We ran HSE06 ΔSCF on r²SCAN+rVV10 geometries on a C atom (in C2H4O2; bonded to 2 O and C, and to C of the surface) of reacted acetic acid (turned into C3H7O2 (with CH3 from the slab, on Si)) on amorphous SiO2 with 2.1 OSiMe3 and 2.1 OH per nm² (coverage 0.69 per nm²) (remark: its lab check passed, but had no case like this; one small patch, and a learned potential made the glass; the surface is metastable, as it has a lower form; other products may be lower) and found that its C 1s binding energy (referenced to the vacuum level of the adsorbate-free surface, calibrated to one measured line) is 292.83 eV.